DFT results

| compound | space group | functional | result |
|---|---|---|---|
| HgAgTeI | No. 160 | r²SCAN+rVV10 shifted to the HSE06 gap | refractive index at long wavelengths 2.97; electronic permittivity 8.80; refractive index at 589 nm 2.72; birefringence at long wavelengths 0.573; birefringence at 589 nm 0.017; onset of direct absorption at 1 per μm 0.69 eV |
| CeNa3Br6 | No. 5 | r²SCAN+U shifted to the HSE06 gap | refractive index at long wavelengths 1.62; electronic permittivity 2.63; refractive index at 589 nm 1.64; birefringence at long wavelengths 0.016; birefringence at 589 nm 0.017; Abbe number 50 |
| CdCaBaAs2 | No. 36 | r²SCAN+rVV10 shifted to the HSE06 gap | refractive index at long wavelengths 3.07; electronic permittivity 9.41; refractive index at 589 nm 3.81; birefringence at long wavelengths 0.122; birefringence at 589 nm 0.550; onset of direct absorption at 1 per μm 1.49 eV |
| Ca5Po4Se | No. 71 | r²SCAN shifted to the HSE06 gap + spin-orbit coupling | refractive index at long wavelengths 2.59; electronic permittivity 6.69; refractive index at 589 nm 2.92; birefringence at long wavelengths 0.010; birefringence at 589 nm 0.022; onset of direct absorption at 1 per μm 2.41 eV |
| InAgBa2O4 | No. 123 | r²SCAN shifted to the HSE06 gap | refractive index at long wavelengths 2.04; electronic permittivity 4.17; refractive index at 589 nm 2.12; birefringence at long wavelengths 0.081; birefringence at 589 nm 0.095; onset of direct absorption at 1 per μm 3.61 eV |
| MnTb7I12 | No. 148 | r²SCAN+rVV10 shifted to the HSE06 gap | refractive index at long wavelengths 2.73; electronic permittivity 7.45; refractive index at 589 nm 2.42; birefringence at long wavelengths 0.198; birefringence at 589 nm 0.194; onset of direct absorption at 1 per μm 0.78 eV |
| OsNaOCl4 | No. 12 | r²SCAN+rVV10 shifted to the HSE06 gap | refractive index at long wavelengths 2.63; electronic permittivity 6.92; refractive index at 589 nm 4.06; birefringence at long wavelengths 1.040; birefringence at 589 nm 3.908; onset of direct absorption at 1 per μm 1.52 eV |
| K3Nb(O2)4 (potassium tetraperoxoniobate) | No. 121 | r²SCAN shifted to the HSE06 gap | refractive index at long wavelengths 1.70; electronic permittivity 2.90; refractive index at 589 nm 1.72; birefringence at long wavelengths 0.089; birefringence at 589 nm 0.091; Abbe number 45 |
| C2H8N4O4S2 | No. 2 | r²SCAN+rVV10 shifted to the HSE06 gap | refractive index at long wavelengths 1.72; electronic permittivity 2.96; refractive index at 589 nm 1.75; birefringence at long wavelengths 0.294; birefringence at 589 nm 0.331; Abbe number 30 |
| HgLi2SI2 | No. 36 | r²SCAN+rVV10 shifted to the HSE06 gap | refractive index at long wavelengths 2.04; electronic permittivity 4.16; refractive index at 589 nm 2.12; birefringence at long wavelengths 0.196; birefringence at 589 nm 0.228; Abbe number 19 |
| FeAgBr4 | No. 112 | r²SCAN+U+rVV10 shifted to the HSE06 gap | refractive index at long wavelengths 2.03; electronic permittivity 4.13; refractive index at 589 nm 2.24; birefringence at long wavelengths 0.039; birefringence at 589 nm 0.091; onset of direct absorption at 1 per μm 2.67 eV |
| KNa5Br6 | C2/m | r²SCAN+rVV10 shifted to the HSE06 gap | refractive index at long wavelengths 1.68; electronic permittivity 2.81; refractive index at 589 nm 1.70; birefringence at long wavelengths 0.000; birefringence at 589 nm 0.000; Abbe number 37 |
| ordered Rb0.5Li0.5FeI4 | No. 147 | r²SCAN+U+rVV10 shifted to the HSE06 gap | refractive index at long wavelengths 2.17; electronic permittivity 4.70; refractive index at 589 nm 2.52; birefringence at long wavelengths 0.017; birefringence at 589 nm 0.028; onset of direct absorption at 1 per μm 2.32 eV |
| CsK2V3F12 | P-1 | r²SCAN+U shifted to the HSE06 gap | refractive index at long wavelengths 1.47; electronic permittivity 2.16; refractive index at 589 nm 1.48; birefringence at long wavelengths 0.038; birefringence at 589 nm 0.035; Abbe number 34 |
| Cs2LiInBi2 | Ibam | r²SCAN+rVV10 shifted to the HSE06 gap | refractive index at long wavelengths 3.13; electronic permittivity 9.78; refractive index at 589 nm 3.79; birefringence at long wavelengths 0.359; birefringence at 589 nm 0.486; onset of direct absorption at 1 per μm 1.14 eV |
| RuK2Br6 | No. 12 | r²SCAN+rVV10 shifted to the HSE06 gap | refractive index at long wavelengths 2.17; electronic permittivity 4.72; refractive index at 589 nm 2.47; birefringence at long wavelengths 0.132; birefringence at 589 nm 0.344; onset of direct absorption at 1 per μm 2.44 eV |